formula	space group	case	method	mean distance from N to 3 O neighbours (for the defect's N) [Å]
theta-alumina	No. 12	N on the O site paired with an Al monovacancy, O site with CN = 3, q = +3, Cs defect geometry	HSE06 at r2SCAN's lattice	1.320